Simulation summary

Within DFT-r2SCAN, OsScRbO6 (space group P312, no. 149) is found to have a magnetization M of 0.00 μ_B/atom.

Within RPBE, W2Te3Se (space group R3m, no. 160) (compare: mixture) is found to have a V0 (RPBE) of 33.96 A^3/atom and an E_form (GGA-RPBE) of -0.163 eV per atom.